DFT results

2H-CuAlO2 (space group P6_3/mmc, #194), +2.4% uniaxial strain along [11-20], other dimensions held | PBEsol | strain-induced change in total energy 4.425 meV/atom | σ (uniaxial, tension positive) 6.605 GPa
tetragonal MgCdRh8Zn4Sn2 (space group I4/mmm, #139) | WC | D(E) averaged from about 0.4 eV below to about 0.4 eV above EF 0.374 states/eV per atom
cubic Heusler Mn3Ge (space group Fm-3m) | RPA@PBEsol (remark: doubtful: it includes the strain energy of another functional's geometry) | heat of formation -0.18 eV/atom
As5P, nanosheet, +1.5% biaxial strain in its plane | HSE06 (remark: doubtful: the k-points may have missed a band edge, or a crossing of bands) | calculated minimum direct band gap 1.004 eV
Mg2HgZnS4 (space group I-42m), +2.25% shear strain between [100] and [001] | PBEsol | directionally averaged hole effective mass (harmonic mean) 0.469 m0 | strain-induced change in total energy 1.018 meV/atom | shear component of the stress tensor 0.654 GPa
Hg2PoTe (space group P4/mmm), +3% uniaxial strain along [110], other dimensions held | LDA (remark: doubtful) | strain-induced change in total energy 9.878 meV/atom
tetragonal Mo5W4Al (space group P4/mmm, #123), on the lattice of Ta5W4Al | SevenNet-l3i5 (machine-learned potential) | bulk modulus B0 177 GPa
tetragonal CrRh4CuAl2 (space group P4/mmm, #123) | LDA | heat of formation -0.53 eV/atom